Calculated properties

## Sc2Rh5B2As in P4/mbm
r²SCAN results
states at the Fermi level per eV per atom of its element (Sc 3d): 0.25
states at the Fermi level per eV per atom of its element (Rh 4d): 0.23
states at the Fermi level per eV per atom of its element (B 2p): 0.11
states at the Fermi level per eV per atom of its element (As 4s): 0.067
states at the Fermi level per eV per atom of its element (As 4p): 0.18

## tetragonal NdCoSb2 in P4/nmm
r²SCAN results
nearest neighbours (Co–Sb): 2.55 Å
nearest neighbours (Sb–Sb): 3.10 Å
nearest neighbours (Nd–Co): 3.22 Å

## tetragonal La2MgAg in P4/mmm
r²SCAN results
reflectance (450 nm): 47 %
reflectance (550 nm): 52 %
reflectance (633 nm): 61 %
reflectance (650 nm): 62 %

## monoclinic La2Ni2Cu3 in C2/m
r²SCAN results
electrons per atom (filled shells, Cu 3d): 9.7
band centre from the Fermi level (filled shells, Cu 3d): -3.09 eV

## triclinic PbCu2MnCl8 in P-1
r²SCAN results
mean spins with what they induce (Mn): 2.99 μB

## monoclinic Th(AsO4)Cl in C2/m
r2SCAN + spin-orbit coupling results
r2SCAN gap with the coupling: 4.60 eV

## triclinic Fe10O9F11 in P1
r2SCAN+U shifted to the HSE06 gap results
refractive index at 589 nm (at 32° from a): 1.99
refractive index at 589 nm (nearly perpendicular to the ab plane): 2.16
refractive index at 589 nm (at 34° from b): 2.18

## monoclinic AlAsSe3 in C2/m
r2SCAN+rVV10 results
distance to the next valence band: 0.09 eV

## CaMnFeAs2 in I-4m2
r²SCAN results
net moment: 0.0 μB/atom

## monoclinic Tc2O2F3 in C2/c
r²SCAN results
Neel temperature: 135 K
mean field temperature: 548 K
Curie Weiss temperature: 199 K
magnon bandwidth: 360 meV
fastest magnon speed: 28 km/s

## tetragonal La2Rh4Ge3Bi in P-4m2
r²SCAN results
plasma frequency: 3.88 eV
rms Fermi velocity: 4.91 ×10⁵ m/s
resistivity times mean free path: 16.5 ×10⁻¹⁶ Ω m²
lowest plasma frequency: 2.25 eV
highest plasma frequency: 4.47 eV
resistivity times mean free path along best axis: 12.4 ×10⁻¹⁶ Ω m²

## trigonal Nb2V4W3 in P-3m1
r²SCAN results
bulk modulus: 227 GPa

## C16H10N4O4 in P-1
r2SCAN+rVV10 results
energy above hull: 319 meV/atom
cohesive energy: 5.33 eV/atom
density: 1.49 g/cm³

## orthorhombic Mg2Pt3Al in Cmmm
r²SCAN results
shear modulus: 77.9 GPa
Young's modulus: 200 GPa
Poisson ratio: 0.29
density: 12.1 g/cm³
hydrostatic bulk modulus: 155 GPa
universal anisotropy index: 0.29

## monoclinic VCuZn3 in C2/m
r²SCAN results
electrons per atom (filled shells, V 3d): 4.2
band centre from the Fermi level (filled shells, V 3d): -1.45 eV
electrons per atom (filled shells, Cu 3d): 9.8
band centre from the Fermi level (filled shells, Cu 3d): -3.42 eV
electrons per atom (filled shells, Zn 3d): 10
band centre from the Fermi level (filled shells, Zn 3d): -7.74 eV

## Sc2MoMn3 in C2/m
r²SCAN results
elastic constant (C11): 131 GPa
elastic constant (C12): 40.3 GPa
elastic constant (C13): 44.7 GPa
elastic constant (C22): 144 GPa
elastic constant (C23): 46.6 GPa
elastic constant (C33): 153 GPa

## K2NiF4-type Rb2ZnF4
r²SCAN results
quadrupole coupling size (Zn): 9.19 MHz
highest NQR line (Zn): 2.76 MHz

## monoclinic Mg2NiIrO6 in P21/c
r2SCAN+U results
elastic constant (C46): -0.1 GPa

## orthorhombic Ca2PdPtGe4 in Amm2
r²SCAN results
reflectance (450 nm): 45 %
reflectance (550 nm): 46 %
reflectance (633 nm): 44 %
reflectance (650 nm): 44 %

## PdTe2 in P-3m1
r2SCAN+rVV10 results
states at the Fermi level per eV per atom of its element (Pd 4d): 0.31
states at the Fermi level per eV per atom of its element (Te 5s): 0.033
states at the Fermi level per eV per atom of its element (Te 5p): 0.49

## orthorhombic CuP4Se4I in Cmce
HSE06 results
calculated band gap: 2.5 eV

## tetragonal Sc3PdAu2 in P4/mmm
r²SCAN results
wavelength (dip in reflectance): 490 nm
reflectance (dip in reflectance): 22 %

## Sc2MgCo9 in R-3m
r²SCAN results
field gradient Vzz (Sc): 1.11 ×10²¹ V/m²
field gradient's asymmetry (Sc): 0.00
quadrupole coupling size (Sc): 5.89 MHz
highest NQR line (Sc): 1.26 MHz
field gradient Vzz (Mg): 1.18 ×10²¹ V/m²
field gradient's asymmetry (Mg): 0.00

## tetragonal Li2SrThF8 in I-4
r²SCAN results
gap slope with pressure: 36.2 meV/GPa
calculated gap slope with log volume: -2.43 eV
calculated least direct gap slope with log volume: -2.68 eV
hydrostatic bulk modulus: 67.0 GPa